{"formula": "a Si dangling bond (backed by one Ge, one O and one Si) near the interface of HfO2/SiO2 on Si0.5Ge0.5(001) strained to Si", "case": "0.4 Å into the Si0.5Ge0.5 from interface 4, the lower (001) face of Si0.5Ge0.5 against SiO2, total charge 0, reaction: among the atoms of Si• + HF, a step that breaks Hf-F and forms Si-F", "xc": "RPBE", "remark": "one path at one site in one model; a more direct path may be much lower; not checked against measurements", "transition-state energy relative to the isolated neutral dangling bond and gas-phase HF [eV]": -0.06}
{"formula": "Ga dangling bond with two As and one O back-bond near the Al2O3/Ga-terminated GaAs(001) interface", "case": "0.8 Å into the GaAs from interface 1, the upper cation-terminated (001) face of GaAs against Al2O3, total charge 0, reaction: among the atoms of Ga• + HF, a step that breaks As-Ga, Al-O and F-H and forms Al-F", "xc": "RPBE", "remark": "one path at one site in one model; a more direct path may be much lower; not checked against measurements", "transition-state energy relative to the isolated neutral dangling bond and gas-phase HF [eV]": 0.67}
{"formula": "trivalent silicon defect (neighbors: 2 Ge + 1 O) near the interface of Si-lattice-matched strained Si0.75Ge0.25(001) with a HfO2-on-SiO2 dielectric", "case": "0.4 Å into the Si0.75Ge0.25 from interface 4, the lower (001) face of Si0.75Ge0.25 against SiO2, total charge 0, reaction: Si• + HF → Si-F + H", "xc": "RPBE", "remark": "one path at one site in one model; the released atom ends up bonded, not free; an end point may not be fully relaxed; more than one step, with one saddle converged; not checked against measurements", "transition-state energy relative to the isolated neutral dangling bond and gas-phase HF [eV]": 0.88}